Simulation summary

Formula	Space group	expt.	Functional	Remark	Result
PtGe (platinum germanide)	P63/mmc	-	r2SCAN	-	elastic constant C13 113.1 GPa; elastic constant C33 359.5 GPa; elastic constant C44 56.81 GPa; Poisson's ratio (Hill average) 0.361; longitudinal speed of sound in a polycrystal 4.271 km/s; transverse speed of sound in a polycrystal 1.989 km/s
intermetallic Mn7Sn	I4/mmm	-	r2SCAN	not the ground state; doubtful	elastic constant C13 57.65 GPa; elastic constant C33 92.61 GPa; elastic constant C44 74.43 GPa; largest spin moment on one atom 3.900 μB; Poisson's ratio (Hill average) 0.212; longitudinal speed of sound in a polycrystal 4.355 km/s
intermetallic Y3CoAg2	P4/mmm	-	r2SCAN	-	elastic constant C13 54.49 GPa; elastic constant C33 113.2 GPa; elastic constant C44 36.66 GPa; largest spin moment on one atom 1.532 μB; Poisson's ratio (Hill average) 0.294; longitudinal speed of sound in a polycrystal 4.211 km/s
intermetallic NiCo2Al3	I4/mmm	-	PBEsol	-	elastic constant C13 171.6 GPa; elastic constant C33 208.3 GPa; elastic constant C44 143.8 GPa; largest spin moment on one atom 0.277 μB; Poisson's ratio (Hill average) 0.319; longitudinal speed of sound in a polycrystal 6.755 km/s
Al5InAs3Sb3	P3m1	-	r2SCAN	-	elastic constant C13 31.68 GPa; elastic constant C33 124.0 GPa; elastic constant C44 30.94 GPa; Poisson's ratio (Hill average) 0.260; Vickers hardness (empirical estimate) 5.277 GPa; longitudinal speed of sound in a polycrystal 5.013 km/s
intermetallic WRu2Zn	P4/mmm	-	HSE12	-	elastic constant C13 160.7 GPa; elastic constant C33 343.3 GPa; elastic constant C44 122.2 GPa; Poisson's ratio (Hill average) 0.295; longitudinal speed of sound in a polycrystal 5.499 km/s; transverse speed of sound in a polycrystal 2.964 km/s
VSi2 (vanadium silicide)	I4/mmm	VSi2 (P6222): Poisson's ratio = 0.167	r2SCAN	-	elastic constant C13 92.31 GPa; elastic constant C33 441.6 GPa; elastic constant C44 218.1 GPa; Poisson's ratio (Hill average) 0.201
CoPt4Ni2Cu	P4mm	-	PBEsol	-	elastic constant C13 197.7 GPa; elastic constant C33 309.2 GPa; elastic constant C44 130.4 GPa; largest spin moment on one atom 1.940 μB; Poisson's ratio (Hill average) 0.316; longitudinal speed of sound in a polycrystal 4.851 km/s